Simulation summary

Crystal & Space group & System & Method & Electron work function [eV] \\
\hline
SrCa2In2Ge & Cmcm & (010) surface, 11.7 Å film & rev-vdW-DF2 & 2.8 \\